According to DFT-PBEsol, PdGa (Pnma) has a density of states within about 0.2 eV of the Fermi level of 0.378 states/eV per atom.
According to DFT (r2SCAN), Mg₂Si₃GeO₁₀ (P1̄) (remark: without LO-TO splitting) has a highest zone-center phonon frequency of 1048 cm-1.
According to DFT-PBEsol, Ca₃BBiO₃ (P6₃/mmc) has a mean electronic relative permittivity of 6.078, a long-wavelength refractive index (mean over directions) of 2.465 and a birefringence (extraordinary less ordinary index) of -0.159.
According to DFT-PBEsol, BiSeO (I4/mmm) has a bulk modulus of 78 GPa.
At the DFT-PBEsol level, NaCdP (F4̄3m) shows a bulk modulus of 50 GPa.
At the DFT (r2SCAN) level, Ti₇Al (P4/mmm) shows a volume of 17 Å³/atom.
At the DFT-PBEsol level, Ba6Bi2SbBr3 (C2/m) shows a bulk modulus of 22 GPa.
At the DFT-PBEsol level, HfTi₂SSe₅ (P3m1) shows a density of states within about 0.2 eV of the Fermi level of 0.231 states/eV per atom.